## amorphous InGaZnO4 with a low mass density of 4.75 g cm⁻³, In atom (neighbours O at 2.03, 2.04, 2.11 and 2.12 Å; nearest metal Ga at 3.39 Å; 3.14 Å from the defect) at interstitial H (charge 0; as H on metal; nearest metals Zn at 1.8 Å, Zn at 1.8 Å, In at 2.7 Å, Ga at 2.9 Å and In at 3.1 Å)
LAK on r²SCAN geometries results
remark: a learned potential made the glass; the structure isn't a minimum in HSE06; the isotropic part lacks core polarization; this form is never the stable one in HSE06
¹¹⁵In isotropic hyperfine coupling constant: -58.6 MHz
¹¹⁵In HFCC (smallest-magnitude principal component): -58.0 MHz
intermediate-magnitude principal value of the ¹¹⁵In hyperfine tensor: -58.5 MHz
largest-magnitude eigenvalue of the In-115 hyperfine matrix: -59.4 MHz